| Formula | Case | Method | Remark | Integrated IR absorption intensity per cell, polarised along the surface normal [km/mol] |
|---|---|---|---|---|
| α-cristobalite SiO2(101) with 4.9 single silanols per nm² | band of the bend of OH bonded to Si (mixed with the Si-O stretch of OH bonded to Si; motion of the slab's own bonds; the higher in wavenumber of 2 such; 2 modes per cell) at the reacting site after the step O-SiMe3* + MoO2Cl2 → O-MoO2Cl* + SiMe3Cl (earlier: SiMe3(NMe2) binds at O-H and loses NMe2 as HNMe2), 1.6 nm² cell | DFT (PBEsol) | not checked against measurements; the product may have lower forms | 68 |